Computed values

With r²SCAN+rVV10, we obtain for YInI₆ in #5 a m_h* at 4° from [101] of 0.69 m_e, a m_h* at 4° from [101̄] of 2.6 m_e and a hole effective mass along [010] of 3.5 m_e.

Calculations on Ba2CeMoO6 in I4/m with r²SCAN+U yield a basal-plane hole effective mass of 12 m_e and an effective hole mass along the crystallographic c axis of 8.1 m_e.

With r²SCAN+rVV10, we obtain for KAs₄O₆I in #191 a basal-plane hole effective mass of 0.67 m_e and an effective hole mass along the crystallographic c axis of 3.3 m_e.

Calculations on MgScNpO6 in P-31c with r2SCAN yield a basal-plane hole effective mass of 8.2 m_e and an effective hole mass along the crystallographic c axis of 1.6 m_e.

With r²SCAN+rVV10, we obtain for Na₃Ca₂NpSe₆ in #12 a hole eff. mass (2° from a) of 2.2 m_e, a hole effective mass m_h* at 2° from the (001) normal of 11 m_e and a hole effective mass along [010] of 13 m_e.

With r2SCAN, we obtain for Rb2BaPt2(CN)8 in P4/mmm an effective hole mass along the crystallographic c axis of 0.26 m_e.

Calculations on C₁₄H₁₄Cl₂CuN₂O₂ in #2 with r²SCAN+rVV10 yield a hole effective mass at 6° from the b axis of 19 m_e and a hole effective mass m_h* at 10° from the (001) normal of 42 m_e.

Calculations on TlCd₂F₅ in #63 with r2SCAN yield a m_h* along a of 1.3 m_e, an effective hole mass along the crystallographic c axis of 8.1 m_e and a hole effective mass along [010] of 23 m_e.

With r²SCAN+rVV10, we obtain for Rb2PbRhCl8 in P-1 a hole effective mass at 12° from the b axis of 1.4 m_e, an effective hole mass along a direction tilted 20° from the normal to the b–c plane of 3.3 m_e and a hole effective mass m_h* at 2° from the (001) normal of 20 m_e.

Calculations on Tl3ZnCl5 in I4/mcm with r²SCAN+rVV10 yield a basal-plane hole effective mass of 1.0 m_e and an effective hole mass along the crystallographic c axis of 14 m_e.

Calculations on BaSr2CrO5 in I4/mcm with r²SCAN+U yield a basal-plane hole effective mass of 20 m_e.

Calculations on Cs₂KLaF₆ in #14 with r2SCAN yield a hole effective mass along [010] of 8.3 m_e, an effective hole mass along a direction tilted 2° from the normal to the b–c plane of 8.5 m_e and an effective hole mass along a direction tilted 2° from the c axis of 8.8 m_e.

With r²SCAN+rVV10, we obtain for C16H13N3O4 in P-1 a hole eff. mass (4° from a) of 3.1 m_e and a hole effective mass at 10° from the b axis of 9.6 m_e.

Calculations on CsAgVBr6 in C2 with r²SCAN+U+rVV10 yield a hole effective mass along [010] of 1.6 m_e and a m_h* along a of 12 m_e.

Calculations on C₁₃H₁₃N₅O₆ in #2 with r²SCAN+rVV10 yield a hole effective mass at 2° from the b axis of 1.9 m_e and an effective hole mass along a direction tilted 11° from the c axis of 39 m_e.

Calculations on Cs₂RbPbBr₅ in #71 with r²SCAN+rVV10 yield a m_h* along a of 0.21 m_e and a hole effective mass along [010] of 1.7 m_e.